Calculated properties

Q: What does r2SCAN+rVV10 give for ZrO2:Mn (Pca2₁, 6.25% cation-site substitution, 3.12% of O sites vacant for charge balance) (σ = 0, single SQS configuration, Zr30Mn2O62)?
A: The average transverse effective charge Z*_T of Mn is 2.45 e, the average transverse effective charge Z*_T of Zr is 5.33 e and the average transverse effective charge Z*_T of O is -2.66 e.

Q: What does r2SCAN+rVV10 give for monoclinic (P21/c) HfO2 with Mn on 3.12% of the cation sites and compensating vacancies on 1.56% of the O sites (stress-free, one quasi-random Hf31MnO63 cell)?
A: The average transverse effective charge Z*_T of Mn is 2.42 e, the average transverse effective charge Z*_T of Hf is 5.12 e and the average transverse effective charge Z*_T of O is -2.56 e.